compound	space group	theory	result
Hf3ZrCN3	Pmmm	r²SCAN	electronic density of states near the Fermi level (within about 0.2 eV) 0.293 states/eV per atom
CdAl2Te2Se2	C2	r2SCAN-L	calculated VBM–CBM gap 1.9 eV